Calculated properties

tetragonal Ti2Ru (space group No. 123)
functional: DFT-PBEsol
density of states within about 0.2 eV of the Fermi level: 0.889 states/eV per atom
Drude plasma energy (mean over directions): 4.219 eV
Drude plasma energy (in the basal plane): 4.598 eV
Drude plasma energy (along c): 3.334 eV
resistivity times mean free path, ρλ (mean over directions): 9.857 10⁻¹⁶ Ω m²
resistivity times mean free path, ρλ (in the basal plane): 8.571 10⁻¹⁶ Ω m²

CaCuSi2 (space group P63/mmc)
functional: DFT-PBEsol
remark: doubtful: the k-mesh, or the interpolation on it, may be too coarse
density of states within about 0.2 eV of the Fermi level: 0.301 states/eV per atom